| Compound | Case | Functional | Remark | Result |
|---|---|---|---|---|
| O₃ adsorbed on diamond(100)-(2×1) with one H on each dimer atom | undissociated, 0.99 molecules/nm² | r²SCAN+rVV10 | the gap nearly closes, so it's sensitive to the cell and method | closest nonbonded contact between adsorbate O and surface H 2.31 Å; largest O-O bond length change upon adsorption 0.024 Å |
| COS adsorbate on TiN(111) capped with a saturated NH layer in place of the next N layer | undissociated, 1.08 molecules/nm² | r²SCAN+rVV10 | an idealized termination; at best metastable, as a reacted form is lower in r2SCAN+rVV10 | closest nonbonded contact between adsorbate O and surface H 2.41 Å; largest change in C–O bond distance upon adsorption 0.001 Å; largest change in S–C bond distance upon adsorption 0.001 Å |